transition-state theory on ωB97M-V//r2SCAN+rVV10 predicts that bis(ethylbenzene)molybdenum adsorbed on amorphous Si3N4 surface with 4.3 NH2 nm⁻² and 4.3 NH nm⁻² (1.16 nm² cell, gas at 10 Pa) (remark: not checked against measurements; a structure isn't fully relaxed; crowded by its periodic images; one patch of a glass that a learned potential made; the slab has a lower form) has a log10 of the equilibrium fractional coverage of the molecular (non-dissociated) precursor state at 250 °C, ignoring its reactions of -3.5. transition-state theory on optB88-vdW//r2SCAN+rVV10 predicts that tetrakis(tert-butoxo)hafnium adsorbed on a full inhibitor layer of acetic acid (bound by AcOH → C2H3O2* + ½ H2; 7.6 per nm²), less one molecule per cell, on Ru(0001) (clean surface) (1.57 nm² cell, gas at 10 Pa) (remark: not checked against measurements; with estimated vibrations) has a log10 of the equilibrium fractional coverage of the molecular (non-dissociated) precursor state at 250 °C, ignoring its reactions of -8.2. transition-state theory on HSE06-D3(BJ)//r2SCAN+rVV10 predicts that bis(ethylcyclopentadienyl)ruthenium adsorbed on a full inhibitor layer of acetylacetone (enol) (bound by Hacac + OH* → C5H7O2* + H2O; 3.6 per nm²), less one molecule per cell, on amorphous Al2O3 with 7.2 OH per nm² (1.11 nm² cell, gas at 10 Pa) (remark: not checked against measurements; one patch of a glass that a learned potential made; the slab has a lower form; with estimated vibrations) has a log10 of the equilibrium fractional coverage of the molecular (non-dissociated) precursor state at 250 °C, ignoring its reactions of -7.8. transition-state theory on rev-vdW-DF2//r2SCAN+rVV10 predicts that tricarbonyl(trimethylenemethane)ruthenium adsorbed on a full inhibitor layer of benzotriazole (bound by benzotriazole → C6H4N3* + ½ H2; 4.7 per nm²), less one molecule per cell, on Cu(111) (clean surface) (1.48 nm² cell, gas at 10 Pa) (remark: not checked against measurements; with estimated vibrations) has a log10 of the equilibrium fractional coverage of the molecular (non-dissociated) precursor state at 250 °C, ignoring its reactions of -9.9. transition-state theory on HSE06-D3(BJ)//r2SCAN+rVV10 predicts that bis(cyclopentadienyl)ruthenium adsorbed on a full inhibitor layer of acetic acid (bound by AcOH + OH* → C2H3O2* + H2O; 3.4 per nm²), less one molecule per cell, on OH-terminated amorphous SiO2 (4.1 OH nm⁻²) (1.45 nm² cell, gas at 10 Pa) (remark: not checked against measurements; one patch of a glass that a learned potential made; the slab has a lower form; with estimated vibrations) has a log10 of the equilibrium fractional coverage of the molecular (non-dissociated) precursor state at 250 °C, ignoring its reactions of -6.6. transition-state theory on rev-vdW-DF2//r2SCAN+rVV10 predicts that HfCl4 adsorbed on a full inhibitor layer of hexanethiol (bound by HexSH → C6H13S* + ½ H2; 6.1 per nm²), less one molecule per cell, on W(110) (clean surface) (1.48 nm² cell, gas at 10 Pa) (remark: not checked against measurements; the reference layer relaxed to a lower form; with estimated vibrations) has a log10 of the equilibrium fractional coverage of the molecular (non-dissociated) precursor state at 250 °C, ignoring its reactions of -9.2. transition-state theory on rev-vdW-DF2//r2SCAN+rVV10 gives RuO4 adsorbed on a full inhibitor layer of 1,2,4-triazole (bound by triazole → C2H2N3* + ½ H2; 5.6 per nm²), less one molecule per cell, on pristine TiN(100) (1.78 nm² cell, gas at 10 Pa) (remark: not checked against measurements; with estimated vibrations) a log10 of the equilibrium fractional coverage of the molecular (non-dissociated) precursor state at 250 °C, ignoring its reactions of 0.0. transition-state theory on optB88-vdW//r2SCAN+rVV10 predicts that 3-hexyne adsorbed on OH-terminated amorphous HfO2 (6.7 OH nm⁻²) (1.19 nm² cell, gas at 10 Pa) (remark: not checked against measurements; one patch of a glass that a learned potential made) has a log10 of the equilibrium fractional coverage of the molecular (non-dissociated) precursor state at 250 °C, ignoring its reactions of -3.9.